{"formula": "WO3", "sg": "P4/nmm", "case": "Te substituting for W, 1 in 8", "xc": "r2SCAN+rVV10", "remark": "doubtful: it includes the strain energy of another functional's geometry", "substitutional energy [eV]": 5.42}
{"formula": "ZrTa3C4 (zirconium tantalum carbide)", "sg": "Pmmm", "case": "Hf at the Zr position (Hf_{Zr}), 1 in 4", "xc": "HSE06", "remark": "doubtful: it includes the strain energy of another functional's geometry", "substitutional energy [eV]": -0.10}
{"formula": "CoGaGe", "sg": "P4/nmm", "case": "Cu substituting for Co, 1 in 8", "xc": "r²SCAN", "remark": "doubtful", "substitutional energy [eV]": 0.75}
{"formula": "CaZrIr4Si4 (calcium zirconium iridium silicide)", "sg": "P4/mmm", "case": "Ge at the Si position (Ge_{Si}) (site 2 of 2), 1 in 16", "xc": "HSE06", "remark": "doubtful: it includes the strain energy of another functional's geometry", "substitutional energy [eV]": 0.68}
{"formula": "CsCl-type ScCo", "case": "Ir at the Co position (Ir_{Co}), 1 in 16", "xc": "LDA", "remark": "doubtful: it includes the strain energy of another functional's geometry", "substitutional energy [eV]": -1.25}
{"formula": "SnTeS4", "sg": "Pmn21", "case": "Ga substituting for Te, 1 in 4", "xc": "SCAN+rVV10", "remark": "doubtful: the cell isn't fully relaxed", "substitutional energy [eV]": -1.05}
{"formula": "Mg2CrCo3S8", "sg": "R-3m", "case": "Zn substituting for Co, 1 in 6", "xc": "BEEF-vdW", "remark": "not the ground state; doubtful: it includes the strain energy of another functional's geometry", "substitutional energy [eV]": 0.42}
{"formula": "Mo2C", "sg": "P-31m", "case": "Co substituting for Mo, 1 in 18", "xc": "LDA", "remark": "doubtful: it includes the strain energy of another functional's geometry", "substitutional energy [eV]": 0.91}
{"formula": "CsCl-type TiCo", "case": "Pt at the Ti position (Pt_{Ti}), 1 in 16", "xc": "PBEsol", "substitutional energy [eV]": -0.77}
{"formula": "Nb2Mo3N5 (niobium molybdenum nitride)", "sg": "P-6m2", "case": "C at the N position (C_{N}) (site 3 of 3), 1 in 20", "xc": "MACE-MPA-0 (machine-learned potential)", "substitutional energy [eV]": 0.65}
{"formula": "β-Nb2C", "case": "W at the Nb position (W_{Nb}), 1 in 18", "xc": "LDA", "remark": "doubtful: it includes the strain energy of another functional's geometry", "substitutional energy [eV]": 0.36}
{"formula": "ZnGeO3", "sg": "Pnma", "case": "Ga substituting for Zn, 1 in 8", "xc": "HSE06", "remark": "doubtful: it includes the strain energy of another functional's geometry", "substitutional energy [eV]": 1.45}